We ran r2SCAN+rVV10 on W_4/SiO2(101) (α-cristobalite, 4.9 Si-H nm⁻²) (lowest form found, unreacted with the surface) (remark: this method missed its lab check; rests on an intact structure that is metastable against reacting with the surface) and found that its Eb = [n E_adatom/slab − E_cluster/slab − (n − 1) E_slab]/n is 3.22 eV, its energy to remove one atom from the cluster as an isolated adatom is 5.04 eV, its formation energy per metal atom (reference: bulk metal) is 4.71 eV, its Eb = (E_slab + n E_atom − E_cluster/slab)/n is 3.64 eV and its energy required to break up into separate 2- and 2-atom clusters on the surface is 5.31 eV.
When an In atom (with a share of the trapped electrons; neighbours O at 2.07, 2.15, 2.23 and 2.28 Å; nearest metal In at 2.83 Å; 3.31 Å from the defect) at interstitial H (charge -1; as a hydroxyl; nearest metals In at 2.6 Å, In at 3.0 Å, In at 3.0 Å, In at 3.3 Å and In at 3.3 Å) in amorphous In-Zn oxide (In:Zn = 5:1) is calculated with r2SCAN meta-GGA (remark: such values missed their lab check, which had only other elements; a learned potential made the glass; the structure isn't a minimum in HSE06; it may ionize in a larger cell; metals trap two of the electrons, and in HSE06 such forms are almost never as stable as charge +1; includes a lasting rearrangement of the glass; the sign means little, as η is near 1), the ¹¹⁵In quadrupole coupling C_Q (eQV_zz/h) is -307 MHz and the asymmetry ηQ of the quadrupole coupling tensor is 0.84.
When Co incorporated on the Si sublattice (CoSi) in NiSi2 (nickel silicide) [Fm-3m] (rich limits set by the pure elements or spontaneous vacancies, ignoring other compounds) is calculated with PBEsol on r2SCAN geometries (remark: not checked against measurements), the dissolution energy of Co from bulk Co (Ni-rich) is -0.90 eV and the dissolution energy of Co from bulk Co (Si-rich) is -0.22 eV.
When the gas-phase dissociation BMe3(SMe2) → BMe2(SMe2) + CH3 is calculated with CCSD(T)//ωB97X-D3(BJ) (remark: not checked against measurements), the dissociation energy at 0 K is 3.81 eV.
We ran HSE06 hybrid DFT on a V_O–H pair near the monoclinic HfO2(001)/amorphous SiO2 heterointerface (0.7 Å into the monoclinic HfO2 from interface 1) (remark: one site in one model; the passivant doesn't stay bonded at the defect; its depth differs with its charge) and found that its total spin moment in charge state +2 is 1 Bohr magnetons, its nearest-neighbor distance of the H atom, to O, charge state +2 is 0.968 Å, its IAO partial charge on H (charge state +2) is 0.43 e and its maximum on-site spin moment from Hirshfeld partitioning, on Hf, charge state +2 is 0.36 Bohr magnetons.
When OCHC(C)CHO* → CHC(C)CHO* + O* on Ir(100) is calculated with optB88-vdW//rev-vdW-DF2 (remark: not checked against measurements), the reaction energy relative to isolated adsorbed species, without coadsorbate interactions is 0.68 eV.
We ran LAK on r2SCAN geometries on an O atom (bonded to 1 In and 2 Ga; 2.74 Å from the defect) at an O vacancy with one H 2.1 Å away (charge -1; as H on metal; the missing O was bonded to 1 In and 2 Ga; the metals nearest to the vacant site are Ga at 1.6 Å, Ga at 1.6 Å, In at 2.3 Å, Ga at 3.5 Å and Ga at 3.8 Å) in a-InGaZnO (In:Ga:Zn = 2:3:1) (remark: such values missed their lab check; a learned potential made the glass; metals trap two of the electrons, and in HSE06 such forms are almost never as stable as charge +1) and found that its ¹⁷O C_Q is 3.81 MHz.
We ran HISS on an N vacancy with added F near the interface of Si3N4 on Si(001) (2.1 Å into the amorphous Si3N4 from interface 1) (remark: one site in one model; a lower state of another sort isn't counted; includes a wider rearrangement of the stack; the defect moves or rebonds away from this site; not checked against measurements) and found that its ΔE_pass (molecular F2 reference, EF at Si midgap, negative if exothermic) is -7.36 eV and its energy change on passivation by HF, giving off 1/2 H2, with the Fermi level at the centre of the silicon band gap (negative if energy is released) is -4.32 eV.
We ran r2SCAN-D4//ωB97X-D3(BJ) on gaseous W(O)Et4 (name: tetraethyloxotungsten) (remark: not checked against measurements) and found that its IE_v is 8.07 eV, its AIE (cation rearranges) is 7.01 eV, its EA_v is 0.47 eV, its adiabatic EA is 1.56 eV and its vertical detachment energy of the anion is 1.89 eV.
When a Ga atom (bonded to 4 O; 3.07 Å from the defect) at an O vacancy (charge +2; the missing O was bonded to 2 In, 1 Ga and 1 Zn; nearest metals In at 2.5 Å, Zn at 2.5 Å, In at 2.6 Å, Ga at 3.1 Å and Ga at 3.1 Å) in a-InGaZnO (In:Ga:Zn = 3:2:1) is calculated with HSE06 on r2SCAN geometries (remark: such values missed their lab check; a learned potential made the glass), the ⁷¹Ga quadrupolar coupling constant C_Q is 22.9 MHz.
We ran r2SCAN ΔSCF on Ag incorporated on the Zn sublattice next to In incorporated on the Zn sublattice (AgZn–InZn) in wurtzite ZnO (charge 0, atom: O with 2 Zn at 1.94 Å, 1 In at 2.03 Å and 1 Ag at 2.37 Å, 2.0 Å from the defect) (remark: such values missed their lab check) and found that its ΔEB(O 1s) relative to the perfect crystal is -0.23 eV, its O 1s initial-state CLS vs. defect-free bulk is -0.07 eV and its final-state contribution to the O 1s core-level shift relative to the perfect crystal is -0.16 eV.
We ran ωB97M-V/SMD//B3LYP-D4 on the aqueous cleavage of the Si-O bond of SiH(CH3)2-OSiH3 (a cluster model of a silylated oxide or low-k film) by water (helped by H3PO4) (3 further explicit waters, etchant at 1 mol/L, associative path) (remark: this method missed its lab check) and found that its free energy of the pre-reaction complex with respect to the isolated reactants at 25 °C is 23.8 kJ/mol, its relative Gibbs free energy of TS1 (Si-O bond forming and 2 H transfers, 25 °C, separated reactants set to zero) is 94.3 kJ/mol, its free energy ΔG of the reaction intermediate referenced to infinitely separated reactants (adduct, 25 °C) is 91.6 kJ/mol and its ΔGPC relative to isolated reactants (T = 25 °C) is 35.0 kJ/mol.
We ran HSE06-D3(BJ)//r2SCAN+rVV10 on the etch reaction ZrF4(s) + DME(g) → ZrF4(DME)(g) (DME = 1,2-dimethoxyethane) of ZrF4 bulk phase [C2/c] (remark: only r2SCAN+rVV10 has a lab check's verdict) and found that its energy change of the overall reaction per etched atom is 1.09 eV.
When a Hf atom (bonded to 6 O at 1.98 to 2.26 Å; 2.6 Å from the defect's centre; 3.0 Å into the amorphous HfO2 from the interface) at interstitial H (charge +1; 0.7 Å into the amorphous HfO2 from the interface) in a stack of a-HfO2-coated a-In3GaZn2O8 is calculated with HSE06 ΔSCF (remark: atoms' shifts narrowly missed their lab check; one small model of the interface; the frozen core made Hf's shifts 21% too large in test molecules), the Hf 4f core-electron binding energy shift (ΔCEBE), zeroed at the interior average of the amorphous HfO2 film without the defect is 0.52 eV.
When a bilayer of PtSSe (S-Pt-Se from the bottom) on PtS2 sliding from AbC AcB to AbC BaC stacking (sites lettered from the bottom, anions in capitals, strained to a common lattice) is calculated with rev-vdW-DF2 (remark: not checked against measurements), the in-plane lattice constant is 3.585 Å, the change in the electrostatic potential rise from the vacuum below to the vacuum above is -207.1 mV and the switchable vertical polarization in 2D (half the absolute difference in areal dipole density between the two states) is 0.917 pC/m.
When one impact of a neutral 5 eV F atom on pristine molybdenum (110) surface (incident along the normal, on a line that passes 0.87 Å from Mo at the top and 0.84 Å from Mo 2.1 Å below the top, slab at 0 K, at the moment of the greatest force on the projectile) is calculated with r2SCAN+rVV10 on r2SCAN geometries (remark: not checked against measurements; one trajectory, not a mean), the potential energy referenced to the undisturbed surface and a distant projectile is 1.60 eV.